Calculated properties

Hf4Pt4Zn3Cd (space group P-1), +2.4% biaxial strain in the (010) plane, other dimensions held | AM05 | density of electronic states g(E) within roughly 0.4 eV on either side of the Fermi level 0.443 states/eV per atom
Al3CuLiNiY3 (space group P-62c, hexagonal), +1.6% isotropic strain within the (0001) plane | r²SCAN | density of electronic states g(E) within roughly 0.4 eV on either side of the Fermi level 0.737 states/eV per atom | strain energy Es 3.191 meV per atom | average in-plane normal stress (+ tensile, − compressive) 1.538 GPa
Au2InPd7Sn2 (space group Cm, monoclinic) | r²SCAN | density of electronic states g(E) within roughly 0.4 eV on either side of the Fermi level 0.399 states/eV per atom
Mo3TaV2 (space group I4/mmm, tetragonal) | HSE | density of electronic states g(E) within roughly 0.4 eV on either side of the Fermi level 0.646 states/eV per atom
Sr4Ir4Ga2SiGe (space group I4mm) | GGA-PBEsol | density of electronic states g(E) within roughly 0.4 eV on either side of the Fermi level 0.478 states/eV per atom
Ag4Fe2Sn2Se7S (space group Pm), at 2 GPa | PBEsol+SOC | density of electronic states g(E) within roughly 0.4 eV on either side of the Fermi level 0.385 states/eV per atom | largest local spin magnetic moment μ_spin 3.124 μ_B | highest atom-resolved orbital moment mL in absolute value 0.110 μ_B
PtS8W2Zr (space group P3m1, trigonal) | DFT-LDA | density of electronic states g(E) within roughly 0.4 eV on either side of the Fermi level 0.285 states/eV per atom
YCr4Cu3O12 (space group Im-3) | r2SCAN+rVV10 (remark: doubtful) | density of electronic states g(E) within roughly 0.4 eV on either side of the Fermi level 0.347 states/eV per atom | spin polarization P close to the Fermi level 60.76 % | largest local spin magnetic moment μ_spin 1.967 μ_B
Co2Ni3Si10 (space group Immm, orthorhombic), -1.2% isotropic strain within the (001) plane | GGA-PBEsol | density of electronic states g(E) within roughly 0.4 eV on either side of the Fermi level 0.171 states/eV per atom | strain energy Es 4.220 meV per atom | average in-plane normal stress (+ tensile, − compressive) -4.377 GPa
BaFeLaMg2 (space group P4/mmm, tetragonal), Pmmm ordering | GGA-PBEsol | density of electronic states g(E) within roughly 0.4 eV on either side of the Fermi level 0.894 states/eV per atom | relative energy E_rel (reference: P4/mmm ordering) -0.003 meV per atom
Al3In3P5Sb (space group P3m1, trigonal), +3% isotropic strain within the (10-10) plane | HSE | density of electronic states g(E) within roughly 0.4 eV on either side of the Fermi level 0.051 states/eV per atom
C20H20F6O4PS12 (space group P-1), at 1.5 GPa | optB86b-vdW | density of electronic states g(E) within roughly 0.4 eV on either side of the Fermi level 0.063 states/eV per atom
Fe6Ge3SiW2 (space group I4mm, tetragonal), under biaxial strain of +2.4% in the (001) plane, other dimensions fixed | r²SCAN | density of electronic states g(E) within roughly 0.4 eV on either side of the Fermi level 0.572 states/eV per atom | strain energy Es 23.13 meV per atom | average in-plane normal stress (+ tensile, − compressive) 12.54 GPa
FeIrPt6 (space group P-3m1, trigonal) | BEEF-vdW | density of electronic states g(E) within roughly 0.4 eV on either side of the Fermi level 1.321 states/eV per atom | spin polarization P close to the Fermi level -13.88 % | largest local spin magnetic moment μ_spin 3.244 μ_B
CoGeTa (space group P4222, tetragonal) | GGA-PBEsol | density of electronic states g(E) within roughly 0.4 eV on either side of the Fermi level 0.587 states/eV per atom | relative energy E_rel (reference: F-43m ordering) 431.7 meV per atom
TiMoSeTe3 (space group P-6m2), on the lattice of NbMoSeTe3 | LAK | density of electronic states g(E) within roughly 0.4 eV on either side of the Fermi level 0.442 states/eV per atom